formula & symmetry & theory & formation energy [eV per atom] \\
\hline
V$_{3}$Fe & #123 & r2SCAN & -0.07 \\